DFT results

formula; space group; observed; theory; energy of formation [eV per atom]
K2RbTeH; P4/mmm; -; r²SCAN; -0.85
BiNa2RbBr6; R3; -; PET-MAD-S 1.6 (machine-learned potential); -1.57
Zn3PdNi2; P4/mmm; -; MACE-MPA-0 (machine-learned potential); -0.35
silver(I) phosphate (Ag3PO4); I-42m; Ag3PO4 (cubic, P-43n): formation enthalpy = -990 kJ/mol (298 K); LDA; -1.21